am-InGaZnO₄, O atom (neighbours Zn at 2.02 Å (which has 5 O), In at 2.22 Å (6 O), In at 2.24 Å (6 O), In at 2.32 Å (6 O); 2.56 Å from the defect) at interstitial H (charge -1; as H on metal; nearest metals Ga at 1.6 Å, In at 2.5 Å, In at 2.8 Å, In at 3.1 Å and Ga at 3.2 Å) by HSE06 ΔSCF on r2SCAN geometries (remark: not checked against measurements; a learned potential made the glass; usually not the lowest form at this charge; without the cell's charged background, about 0.2 eV higher per unit of positive charge) -> core-level O 1s binding-energy shift (relative to its element's mean in the defect-free film) -0.69 eV
alpha-quartz O₂Si (P3₂21, No. 154), Si-site vanadium, charge +1, atom: O with 1 Si at 1.68 Å and 1 V at 1.70 Å, 1.7 Å from the defect by PBEsol ΔSCF on r2SCAN geometries (remark: such values missed their lab check) -> core-level O 1s binding-energy shift (relative to the perfect crystal) 0.94 eV